Calculations on an interstitial S atom in the subsurface layers of the Al/Ru-terminated RuAl(110) slab (1.3 × 10¹⁴ S atoms/cm², most stable position in the 2.15–4.3 Å depth range) with rev-vdW-DF2 (remark: this method missed its lab check on pure metals; metastable, as a structure with a displaced host atom lies lower) yield an absorption energy (S taken from gaseous H2S minus H2, negative if exothermic) of 2.13 eV and an energy relative to S on the surface of 4.38 eV. Calculations on an interstitial P atom in the subsurface layers of the Si/Ti-terminated TiSi(210) slab (axes b < c < a, 1.0 P atoms/nm², most stable site up to 2.15 Å deep) with BEEF-vdW on rescaled rev-vdW-DF2 geometries (remark: the same calculation in rev-vdW-DF2 missed its lab check on pure metals; metastable, as a structure with a displaced host atom lies over 1 eV lower) yield an absorption energy (P taken from gaseous PH3 minus 3/2 H2, negative if exothermic) of 1.84 eV and an energy relative to P on the surface of 2.81 eV. Calculations on an interstitial Cl atom in the subsurface layers of the Al/Co-terminated CoAl(110) slab (1.5 × 10¹⁴ Cl atoms/cm², most stable position in the 2.15–4.3 Å depth range) with RPBE on rescaled rev-vdW-DF2 geometries (remark: the same calculation in rev-vdW-DF2 missed its lab check on pure metals; magnetic, but relaxed without spin) yield an absorption energy (Cl taken from gaseous HCl minus ½ H2, negative if exothermic) of 7.28 eV and an energy relative to Cl on the surface of 8.32 eV. Calculations on interstitial B beneath the Si-terminated C49-TiSi2(021) surface (axes a < c < b, 1.2 B atoms/nm², most stable site up to 2.37 Å deep) with rev-vdW-DF2 (remark: this method missed its lab check on pure metals; the real surface would probably be partly covered by its own adatoms; metastable, as a structure with a displaced host atom lies lower) yield an absorption energy (B taken from gaseous BH3 minus 3/2 H2, negative if exothermic) of 0.39 eV and an energy relative to B on the surface of 1.16 eV. Calculations on an interstitial P atom beneath the Mo3Si(110) surface with Si termination (1.5 P/nm², most stable site at depth ≤ 2.15 Å) with BEEF-vdW on rescaled rev-vdW-DF2 geometries (remark: the same calculation in rev-vdW-DF2 missed its lab check on pure metals; a host atom moved far off its site; metastable, as a structure with a displaced host atom lies lower) yield an absorption energy (P taken from gaseous PH3 minus 3/2 H2, negative if exothermic) of 1.66 eV and an energy relative to P on the surface of 2.88 eV.